DFT results

According to DFT (PBEsol), AgCu2In (R-3m, no. 166) (at a pressure of 4.5 GPa) has an atomic volume of 14.6 A^3/atom. At the DFT (PBEsol) level, Nb2Si3C3Sn2 (P3m1, no. 156) shows a density of states N(E) averaged over approximately EF ± 0.2 eV of 0.663 states/eV per atom. According to DFT (PBEsol), Y2MnSe4 (P3m1, no. 156) (at a pressure of 1.5 GPa) has a highest spin magnetic moment among all atomic sites of 4.180 Bohr magnetons. According to SevenNet-0 (machine-learned potential), WSiC2 (Cm) has a formation energy from the elements of 0.13 eV per atom. According to DFT (PBEsol), ordered Sc0.125Al0.875N (Cm, no. 8) (remark: doubtful) has a me* of 0.32 m_e. At the PET-OMAD-S (machine-learned potential) level, HfTa2Nb2C5 (Imm2, no. 44) (under biaxial strain of +1% in the (001) plane) shows an atomic volume of 11.3 A^3/atom. At the PET-OMat-S (machine-learned potential) level, MgRuSb2 (R3m, no. 160) (remark: doubtful: it relaxed to a cell whose proportions differ from the given one's by over 8%) shows a softest optical mode frequency at q = 0 (negative if unstable) of 38.73 cm⁻¹. According to DFT (PBEsol), Ba2TiSnO6 (P4/mmm, no. 123) (remark: doubtful) has a hole effective mass (harmonic mean over directions) of 1.093 m_e. At the r2SCAN meta-GGA level, PbSi4C5 (I-4, no. 82) shows a hole effective mass (harmonic mean over directions) of 0.479 m_e. At the DFT (PBE) level, MnFe3 (P4/mmm) shows a density of states N(E) averaged over approximately EF ± 0.2 eV of 0.989 states/eV per atom, a mean Fermi velocity ⟨vF⟩ of 2.508 10⁵ m/s, a spin polarisation near the Fermi level of 41.57 %, a highest spin magnetic moment among all atomic sites of 2.348 Bohr magnetons and a relative energy vs. the P2/m polymorph of -9.48 meV/atom. According to PET-OMat-S (machine-learned potential), TiPdPt2Si3Ge (Pm, no. 6) (-0.75% [001] uniaxial strain) has an atomic volume of 15.8 A^3/atom. At the DFT (PBE) level, MnCd3O4 (Pm-3m) (remark: not the ground state) shows a net magnetic moment μ of 0.61 μ_B/atom.